DFT-PBEsol predicts that SnZnAsP (I212121) (+2.4% axial strain in the [100] direction) has a cell volume per atom of 23.8 Å^3/atom.

CAM-B3LYP gives C9H8BrNS (P-1) a computed VBM–CBM gap of 5.87 eV.

HSEsol predicts that C16H4Br4N4 (P-1) (remark: doubtful) has a m_e* of 3.53 m0.

DFT (r2SCAN) gives Mg2PN3 (Cmce) a ρ_calc of 3.342 g/cm^3, a mean nearest-neighbour distance of 1.773 Å, a lattice parameter a of 5.063 Å, a b of 9.544 Å, a cell length c of 10.00 Å and an avg. 1NN shell distance (Mg site) of 2.319 Å.